First-principles data

| Formula | System | Method | Remark | Change in the ideal tensile strength from the clean boundary's [%] |
|---|---|---|---|---|
| Ru replacing Cu at the Σ5 [001](210) symmetrical tilt boundary of fcc Cu | one Ru atom per 0.14 nm² of GB area, tension normal to the GB at 0 K, lateral lattice parameters fixed, 30-site bicrystal, minimum width 3.6 Å, GB spacing 12 Å | RPBE | not checked against measurements | 14.9 |